First-principles data

SrGeO3 in Pm-3m, (211) surface, ending in half a plane of O over SrGeO, from the bulk band edges by DFT-r2SCAN → VBM depth below vacuum 6.6 eV